Simulation summary

amorphous In3GaZn2O8 with an amorphous HfO2 overlayer, Hf atom (bonded to 6 O at 1.98 to 2.30 Å; 3.4 Å from the defect's centre; at the interface) at an O vacancy with added 2 H (charge +4; 0.7 Å into the amorphous HfO2 from the interface) in a stack by r2SCAN ΔSCF on HSE06 geometries (remark: atoms' shifts narrowly missed their lab check; one small model of the interface; includes a wider rearrangement of the stack; the passivant doesn't stay bonded at the defect; the frozen core made Hf's shifts 21% too large in test molecules) => core-level Hf 4f binding-energy shift (relative to the mean line inside the amorphous HfO2 without the defect) 0.50 eV